Simulation summary

| compound | system | functional | remark | average interatomic distance in the bonds that stretch [Å] | Cartesian harmonic force constant k coupling the two atoms along their bond [eV/Å²] | hydrogen-to-oxygen distance in the hydrogen bond [Å] |
|---|---|---|---|---|---|---|
| SiO₂ (amorphous, surface OH: 4.1 nm⁻²) | band of the O-H stretch of hydrogen-bonded OH bonded to Si (the 2nd highest in wavenumber of 3 such; one mode per cell) at the reacting site after the step O-H* + SiMe3(OEt) → O-SiMe2(OEt)* + CH4, 1.5 nm² supercell | r2SCAN+rVV10 | one small patch, and a learned potential made the glass; the product may have lower forms | 0.981 | 39.8 | 1.67 |